Calculations on TiNi₃Si₂ [C2/m] (on the lattice of ZrNi3Si2) with PBEsol yield a near-Fermi-level density of states (DOS, window half-width ≈ 0.4 eV) of 0.694 states/eV per atom. Calculations on Cs2Cu2ZrTe4 [C222] (-2.25% biaxial strain in the (001) plane) with MS1 yield a theoretical band gap Eg of 1.45 eV. With SevenNet-0 (machine-learned potential), we obtain for In5Ga3P4As4 [Cm] (+1% biaxial strain in the (010) plane) an energy relative to the unstrained structure of 1.533 meV per atom and a half-trace of the in-plane stress tensor (compression negative) of 0.956 GPa. With r2SCAN, we obtain for Fe₄Ge [I4/m] (spins up-up-down) a near-Fermi-level density of states (DOS, window half-width ≈ 0.4 eV) of 0.839 states/eV per atom, a spin polarization near EF of -1.11 % and a largest local magnetic moment (spin contribution) of 2.571 μB. Calculations on MnRu₂Li [R3̄m] (at 6 GPa) with PBEsol+DMFT yield a largest long-lived d-shell local moment in the paramagnetic state of 1.243 μB, a largest instantaneous d-electron local moment of 2.336 μB and a quasiparticle mass renormalisation of 1.988. Calculations on sodium hydroxide [R3m] with PBEsol (remark: doubtful: the cell is unstable against strain in DFT) yield a single-crystal elastic constant C11 of 34.77 GPa, a single-crystal elastic constant C12 of 54.27 GPa, a single-crystal elastic constant C13 of 15.29 GPa, a single-crystal elastic constant C33 of 49.59 GPa and a single-crystal elastic constant C44 of 24.16 GPa. With revTPSS, we obtain for Ge₂Si [P6₃/mmc] (on the lattice of Ni2Si) a theoretical band gap Eg of 0.00 eV. With PBEsol, we obtain for TiMnIrRu [P4̄3m] a theoretical band gap Eg of 0.00 eV. With r2SCAN, we obtain for WCrNi₆ [Pmm2] (+2% uniaxial strain along [010]) a theoretical band gap Eg of 0.00 eV. With optB88-vdW, we obtain for Pt2Ag3 [I4/mmm] a formation enthalpy of 0.01 eV/atom. With r2SCAN, we obtain for MgHg2SSe2 [P3m1] a V/N of 21.9 Å³ per atom. With r2SCAN, we obtain for Pb2HfS4 [Pbam] a bulk modulus B of 30 GPa. Calculations on ordered La₄AsSbSe₀.₅S₁.₅ [C2/m] with r2SCAN yield a V/N of 29.4 Å³ per atom. With r2SCAN, we obtain for ordered Mg₀.₅Zn₀.₅Pt₃ [Fm3̄m] (-1.6% biaxial strain in the (111) plane) a near-Fermi-level density of states (DOS, window half-width ≈ 0.2 eV) of 0.841 states/eV per atom, an energy relative to the unstrained structure of 10.09 meV per atom and a half-trace of the in-plane stress tensor (compression negative) of -7.122 GPa. Calculations on VGaF₃ [Pm3̄m] (+1% biaxial strain in the (001) plane) with HSE06 yield a theoretical band gap Eg of 1.83 eV. Calculations on Pd3Cu2In2 [R-3m] (+1% biaxial strain in the (0001) plane) with PBEsol yield a V/N of 15.7 Å³ per atom. With DD-RSH-CAM, we obtain for C₂N₂S₂Se [Pnma] (at 0.5 GPa) a theoretical band gap Eg of 4.25 eV. As measured, GeSe2 (amorphous) has an optical gap of 2.18 eV (298 K, Tauc gap). With HSE06, we obtain for germanium diselenide [I4̄2d] a theoretical band gap Eg of 2.65 eV. Calculations on C6Br6 [P21/c] (-1.5% biaxial strain in the (100) plane) with r2SCAN+D3(BJ)-ATM+SOC yield a theoretical band gap Eg of 2.72 eV. Calculations on Li₂MgBeN₂ [R3m] with PBEsol yield a me* of 0.38 m0. With PBEsol, we obtain for ordered Mg₀.₂₅Hg₀.₅Zn₀.₂₅Te [I4̄] a single-crystal elastic constant C33 of 55.74 GPa, a single-crystal elastic constant C44 of 21.09 GPa, a ν_VRH of 0.339, an aggregate compressional wave velocity VP of 3.124 km/s, a S-wave velocity of the polycrystalline material of 1.543 km/s and a Debye temperature derived from elastic moduli of 161.6 K. Calculations on U₂NiZnSn₂ [P6̄m2] (+3% biaxial strain in the (0001) plane, other dimensions held) with PBEsol (remark: doubtful: the result may have an error that comes from the set-up or the analysis) yield a largest local magnetic moment (spin contribution) of 2.065 μB. Calculations on V₃W₅ [Im3̄m] with PBEsol+DMFT yield a theoretical band gap Eg of 0.00 eV. Calculations on Ti₅MoRu₄ [P4/mmm] with r2SCAN yield an a-axis lattice constant of 3.073 angstrom, a unit cell dimension c of 15.54 angstrom, a crystal density of 8.368 g/cm3, a mean nearest-neighbour distance of 2.660 angstrom, a minimum first-shell coordination distance d_min of Ru of 2.642 angstrom and a maximum first-shell Ru–neighbour separation r_max of 2.682 angstrom.